Compound; Symmetry; System; Functional; Remark; Result
monoclinic HfO2; P21/c; sulfur substituting for oxygen (S_O), O site with Hf coordination number 3 and average bond distance 2.08 Å, supercell moment 0 μB for charge +6, 1 μB for charge +5, metastable atomic arrangement for charge +5; DFT (r2SCAN); "it has rearranged away from the named sites; the same atoms are lower as another defect; one charge is never the lowest (negative U); an unsure charge correction; this method missed its lab check"; "(6+/5+) thermodynamic transition level above the valence band edge 1.91 eV; (6+/5+) thermodynamic transition level below the conduction band edge 2.67 eV"
wurtzite GaN; -; hydrogen–arsenic complex (H_i–As_N), ground-state configuration in each charge state; DFT (r2SCAN); not checked against measurements; "(+/-) thermodynamic transition level above the valence band edge 2.07 eV; pressure coefficient of the (+1/-1) charge transition level with respect to the valence band edge -5 meV/GPa; shift per unit pressure of the (+1/-1) trap depth measured from the conduction band edge, E_C − E_T 41 meV/GPa"
GaInO4Zn; P2/m; missing oxygen atom (v_O), cation-ordered model, O sublattice site surrounded by 1 Ga + 3 In at 2.15 Å on average, spin moment 0 μB at charge +2 and 1 μB at charge +1, higher-energy local minimum at charge +1; DD-r2SCAN; one charge is never the lowest (negative U); "(2+/+) thermodynamic transition level above the valence band edge 3.42 eV; (2+/+) thermodynamic transition level below the conduction band edge 0.66 eV"
h-BN; P63/mmc; interstitial Pd; r2SCAN+rVV10 with HSE06 band edges; "a lower state may be missing; less sure for a partly filled d or f shell; the host's gap may be too narrow"; "(+/0) thermodynamic transition level above the valence band edge 1.53 eV; (+/0) thermodynamic transition level below the conduction band edge 3.98 eV; (0/2-) thermodynamic transition level above the valence band edge 5.03 eV; (0/2-) thermodynamic transition level below the conduction band edge 0.49 eV"
diamond cubic Si; Fd-3m; interstitial Ca, in its lowest form at each charge; DD-r2SCAN; -; "(2+/+) thermodynamic transition level above the valence band edge 0.82 eV; pressure coefficient of the (+2/+1) charge transition level with respect to the valence band edge -17 meV/GPa; shift per unit pressure of the (+2/+1) trap depth measured from the conduction band edge, E_C − E_T 0 meV/GPa"
Ni_W point defect in suspended monolayer 2H-WSe2; -; -; r2SCAN+rVV10; such values missed their lab check; "(-/2-) thermodynamic transition level above the valence band edge 1.98 eV; (-/2-) thermodynamic transition level below the conduction band edge -0.28 eV; (-1/-2) charge transition level relative to the vacuum level -3.37 eV"
In interstitial in a-Si4O5N2; -; ground-state site in each structural model, averaged over models; DFT (r2SCAN); "not checked against measurements; a learned potential made the glass; inside a band"; (3+/2+) thermodynamic transition level above the valence band edge -0.66 eV
a vacancy of S in free-standing monolayer WSSe (Janus 2H); -; -; rev-vdW-DF2; such values missed their lab check; "(0/-) thermodynamic transition level above the valence band edge 1.71 eV; (0/-) thermodynamic transition level below the conduction band edge 0.04 eV; (0/-1) charge transition level relative to the vacuum level -3.93 eV"
extra Mg atom in organosilicate glass (SiCOH) with CH2 as a quarter of its bridges; -; ground-state site in each structural model, averaged over models; PBEsol on r2SCAN geometries; "not checked against measurements; the glass is a bond-switching model"; (2+/0) thermodynamic transition level above the valence band edge 2.35 eV
alpha-Al2O3; -; vacancy–nitrogen complex (v_O–N_O), ground-state configuration in each charge state; DD-r2SCAN; not checked against measurements; "(+/0) thermodynamic transition level above the valence band edge 5.09 eV; pressure coefficient of the (+1/0) charge transition level with respect to the valence band edge -13 meV/GPa; shift per unit pressure of the (+1/0) trap depth measured from the conduction band edge, E_C − E_T 64 meV/GPa"
Bi adatom on a freestanding 1T-phase PtS2 monolayer; -; -; r2SCAN+rVV10+SOC; "depends on the cell's size; its spin or shape changed in this method; such values missed their lab check"; "(+/0) thermodynamic transition level above the valence band edge 1.03 eV; (+/0) thermodynamic transition level below the conduction band edge 0.98 eV; (+1/0) charge transition level relative to the vacuum level -5.57 eV"
α-N4Si3; -; interstitial carbon (C_i); r2SCAN with HSE06 band edges; "a lower state may be missing; the host's gap may be too narrow"; "(2+/+) thermodynamic transition level above the valence band edge 1.45 eV; (2+/+) thermodynamic transition level below the conduction band edge 4.69 eV; (+/0) thermodynamic transition level above the valence band edge 2.28 eV; (+/0) thermodynamic transition level below the conduction band edge 3.85 eV; (0/2-) thermodynamic transition level above the valence band edge 3.23 eV; (0/2-) thermodynamic transition level below the conduction band edge 2.90 eV"
zinc-blende TeZn; -; tungsten substituting for zinc (W_Zn); r2SCAN+rVV10 with HSE06 band edges; "spin-orbit coupling matters here, and is left out; less sure for a partly filled d or f shell; a charge may not be stable"; "(-/2-) thermodynamic transition level above the valence band edge 2.30 eV; (-/2-) thermodynamic transition level below the conduction band edge 0.03 eV"
freestanding 1T-PtSe2 monolayer with one Pt vacancy; -; -; hybrid DFT (HSE06); "depends on the cell's size; such values missed their lab check"; "(+/0) thermodynamic transition level above the valence band edge 0.30 eV; (+/0) thermodynamic transition level below the conduction band edge 1.68 eV; (+1/0) charge transition level relative to the vacuum level -5.83 eV"
β-Ga2O3; C2/m; arsenic substituting for oxygen (As_O), 4i Wyckoff site, 3 Ga neighbours, mean distance 1.87 Å; r2SCAN with HSE06 band edges; "an unsure finite-size correction; the host's gap may be too narrow; this method missed its lab check"; "(5+/+) thermodynamic transition level above the valence band edge 2.08 eV; (5+/+) thermodynamic transition level below the conduction band edge 2.12 eV"
Re_Mo-V_S defect pair in a free-standing 2H-MoS2 monolayer; -; -; r2SCAN+rVV10+SOC; such values missed their lab check; "(+/0) thermodynamic transition level above the valence band edge 0.42 eV; (+/0) thermodynamic transition level below the conduction band edge 1.31 eV; (+1/0) charge transition level relative to the vacuum level -5.70 eV; (0/-) thermodynamic transition level above the valence band edge 1.56 eV; (0/-) thermodynamic transition level below the conduction band edge 0.17 eV; (0/-1) charge transition level relative to the vacuum level -4.56 eV"
anatase O2Ti; I41/amd; lithium substituting for titanium (Li_Ti); DD-RSH-CAM; -; "(2+/+) thermodynamic transition level above the valence band edge 1.47 eV; (2+/+) thermodynamic transition level below the conduction band edge 3.19 eV; (+/0) thermodynamic transition level above the valence band edge 1.92 eV; (+/0) thermodynamic transition level below the conduction band edge 2.74 eV"
4H-CSi; -; hydrogen–chlorine complex (H_i–Cl_C), ground-state configuration in each charge state; DFT (r2SCAN); not checked against measurements; "(2+/+) thermodynamic transition level above the valence band edge 1.76 eV; pressure coefficient of the (+2/+1) charge transition level with respect to the valence band edge 7 meV/GPa; shift per unit pressure of the (+2/+1) trap depth measured from the conduction band edge, E_C − E_T -5 meV/GPa"
MgO; Fm-3m; nitrogen substituting for oxygen (N_O); r2SCAN with HSE06 band edges; "the host's gap may be too narrow; this method missed its lab check"; "(+/0) thermodynamic transition level above the valence band edge 1.25 eV; (+/0) thermodynamic transition level below the conduction band edge 5.29 eV; (0/-) thermodynamic transition level above the valence band edge 2.62 eV; (0/-) thermodynamic transition level below the conduction band edge 3.91 eV"
O2Zr; Pca21; platinum substituting for zirconium (Pt_Zr); G0W0 from r2SCAN + r2SCAN relaxation energies; "spin-orbit coupling matters here, and is left out; less sure for a partly filled d or f shell; a charge may not be stable; the host's gap may be too narrow; not converged with the cell's size; not checked against measurements"; (0/-) thermodynamic transition level above the valence band edge 2.82 eV
Si2ON2; Cmc21; Ce on Si's site; hybrid DFT (HSE06); "less sure for a partly filled d or f shell; the host's gap may be too narrow; not checked against measurements"; "(+/0) thermodynamic transition level above the valence band edge 0.45 eV; (+/0) thermodynamic transition level below the conduction band edge 6.15 eV; (0/-) thermodynamic transition level above the valence band edge 3.41 eV; (0/-) thermodynamic transition level below the conduction band edge 3.18 eV; (-/3-) thermodynamic transition level above the valence band edge 6.09 eV; (-/3-) thermodynamic transition level below the conduction band edge 0.51 eV"
bixbyite In2O3; Ia-3; Re on In's site, on the 24d site with 6 O neighbours at a mean 2.19 Å; G0W0 from r2SCAN + r2SCAN relaxation energies; "a lower state may be missing; spin-orbit coupling matters here, and is left out; less sure for a partly filled d or f shell; an unsure finite-size correction; the host's gap may be too narrow; not converged with the cell's size; not checked against measurements"; (4+/3+) thermodynamic transition level above the valence band edge 0.65 eV
diamond-cubic Ge; Fd-3m; C on Ge's site next to a vacancy of Ge, net spin 2 μB at charge -2 and 1 μB at charge -3; DD-r2SCAN; "the spin is unsure; less sure for a partly filled level; depends on the cell's size"; "(2-/3-) thermodynamic transition level above the valence band edge 0.60 eV; (2-/3-) thermodynamic transition level below the conduction band edge 0.11 eV"
trigonal FOY; -; gadolinium substituting for yttrium (Gd_Y); hybrid DFT (HSE06); "the host's gap may be too narrow; 4f levels left out"; "(3+/2+) thermodynamic transition level above the valence band edge 0.46 eV; (3+/2+) thermodynamic transition level below the conduction band edge 6.17 eV"